According to r²SCAN, a Zn atom (bonded to 4 O; 3.04 Å from the defect) at interstitial H (charge -1; as a hydroxyl; nearest metals In at 2.3 Å, In at 2.7 Å, Zn at 2.8 Å, In at 2.8 Å and Zn at 3.0 Å) in indium zinc oxide (amorphous, 1 In per 1 Zn) (remark: not checked against measurements; a learned potential made the glass; it may ionize in a larger cell; metals trap two of the electrons, and in HSE06 such forms are almost never as stable as charge +1; includes a lasting rearrangement of the glass; without the cell's charged background, about 0.2 eV higher per unit of positive charge; with the core hole its sign may differ) has a Zn 1s binding energy shift in the initial-state approximation, relative to the Zn mean in the pristine film of 0.01 eV and an initial-state contribution to the Zn 1s binding energy shift, referenced to the same atom with no defect present of 0.21 eV.
At the B2GP-PLYP-D3(BJ)//ωB97X-D3(BJ) level, the reaction HfCl3I(g) → HfCl3(g) + I(g) (remark: not checked against measurements) shows a bond dissociation energy (BDE) at 0 K of 3.83 eV.
At the r²SCAN level, a Ga atom (bonded to 4 O at 1.81 to 1.89 Å) in amorphous InGaZnO4 (cooled at 3 K/ps) (defect-free, quenched sample 4) (remark: such values missed their lab check; a learned potential made the glass) shows a gallium-71 quadrupolar coupling C_Q of 14.5 MHz and an electric field gradient asymmetry parameter of 0.87.
At the RPBE level, a single Mo adatom on Co(0001) with Sb in a quarter of its top layer (remark: not checked against measurements; the adatom is metastable, as it's lower once it enters or rearranges the surface; the added element's arrangement is assumed) shows an adatom migration barrier for hopping in the most favorable direction of 0.498 eV and an E_a (exchange mechanism, adatom with surface atom) of 0.484 eV.
At the r²SCAN+rVV10//rev-vdW-DF2 level, *Si3H8 decomposition to *SiH3SiH2 + *SiH3 over the Si-terminated (10-12) facet of TaSi2 already covered by 9.2 Cl adatoms per nm² (cell cross-section 1.53 nm^2) (remark: not checked against measurements; the surface itself rearranges; it may split as it lands; the layer rearranges into a higher form than its reference, and a lower one may exist; may include a further rebuilding of the surface; the layer is metastable) shows a Δ_rE for separately adsorbed species of 1.44 eV.
At the HSE06 on r²SCAN geometries level, an In atom (bonded to 5 O at 2.02 to 2.44 Å) in amorphous In-Ga-Zn oxide (In:Ga:Zn = 2:2:1) (defect-free, quenched sample 8) (remark: such values missed their lab check, which had only other elements; a learned potential made the glass) shows a ¹¹⁵In C_Q of -360 MHz.
At the RPBE//rev-vdW-DF2 level, cyclo[CH2CH2CH2CHCH] adsorbed on RuSi(110) (CsCl structure) with mixed Ru/Si termination (remark: the same calculation in rev-vdW-DF2 missed its lab check) shows an E_ads (negative if bound) of 0.12 eV and an energy of formation from CH4(g) and H2(g) of 5.49 eV.
At the rev-vdW-DF2 level, the surface reaction CH2CHCH2* → CH2CHCH* + H* on the Ni-terminated δ-Ni2Si(100) surface (axes b < a < c) (remark: this method missed its lab check) shows an energy barrier for the surface reaction from the adsorbed initial state of 0.92 eV.
At the transition-state theory on optB88-vdW//r²SCAN+rVV10 level, HfCl4 adsorbed on a full inhibitor layer of 1,3-diisopropylimidazol-2-ylidene (bound by IiPr → C9H15N2* + ½ H2; 1.3 per nm²), less one molecule per cell, on clean tungsten (110) surface (simulation cell cross-section 1.48 nm²) (remark: not checked against measurements; with estimated vibrations) shows an Arrhenius activation energy for molecular desorption (250 °C) of 2.88 eV, a decadic logarithm of the molecular desorption rate constant in s⁻¹ at 150 °C of -16.0, a decadic logarithm of the molecular desorption rate constant in s⁻¹ at 250 °C of -9.4 and a decadic logarithm of the molecular desorption rate constant in s⁻¹ at 350 °C of -5.0.
At the r²SCAN+rVV10 level, Mg-Zr co-doped wurtzite Al0.75Sc0.25N with 8.33% Mg and 8.33% Zr on the cation sites (fully relaxed Al28Sc12Zr4Mg4N48 supercell, one special quasi-random structure) (remark: this method missed its lab check) shows an ε∞ (E ⊥ c) of 5.12 and an optical dielectric constant along the c-axis of 5.40.
According to r²SCAN+rVV10, Pca2₁ ZrO2 with 6.25% Si on the cation sites (in-plane cell vectors of the polar phase's (001) plane scaled by -2% biaxial strain, own orientation of lowest energy, one special quasi-random Zr30Si2O64 cell) (remark: not checked against measurements) has a shortest pseudocubic lattice parameter of 4.948 Å, an intermediate pseudocubic lattice constant of 5.118 Å and a longest edge of the pseudocubic cell of 5.200 Å.
According to r²SCAN, an O atom (neighbours Ga at 1.91 Å (which has 4 O), Ga at 1.92 Å (5 O), In at 2.18 Å (6 O); 3.41 Å from the defect) at an O vacancy (charge +2; the missing O was bonded to 4 In; nearest metals In at 2.0 Å, In at 2.2 Å, In at 2.5 Å, Ga at 3.2 Å and In at 3.5 Å) in indium gallium oxide (amorphous, 1 In per 2 Ga) (remark: such values missed their lab check; a learned potential made the glass; includes a lasting rearrangement of the glass) has a C_Q (e²qQ/h) of ¹⁷O of 4.53 MHz and an electric field gradient asymmetry parameter of 0.45.